First-principles data

Formula  Case  Method  Remark  Result
(111) surface of TiN with a full NH overlayer where the next nitrogen layer would lie  C atom (in CO2; bonded to 2 O, and to N of the surface) of reacted CO2 (turned into CHNO2 (with NH from the slab, on Ti)), areal coverage of 1.08 per square nanometer  r²SCAN+rVV10  an idealized termination; other products may be lower  minimum C–O bond length 1.23 Å; d_max(C–O) 1.48 Å; length of the C-N bond to the substrate 1.30 Å; vertical offset Δz from the highest non-H atom of the pre-adsorption surface 1.5 Å
clean Pt(111) surface  C atom (bonded to 2 O and C) of intact adsorbed acetic acid, areal coverage of 0.94 per square nanometer  r²SCAN+rVV10  -  minimum C–O bond length 1.24 Å; d_max(C–O) 1.30 Å; interatomic distance between bonded C atoms 1.49 Å; vertical offset Δz from the highest non-H atom of the pre-adsorption surface 3.1 Å
bare zinc-blende ZnS(110)  C atom (bonded to 2 O and C) of intact adsorbed acetic acid, areal coverage of 0.82 per square nanometer  r²SCAN+rVV10  -  minimum C–O bond length 1.23 Å; d_max(C–O) 1.32 Å; interatomic distance between bonded C atoms 1.49 Å; vertical offset Δz from the highest non-H atom of the pre-adsorption surface 2.1 Å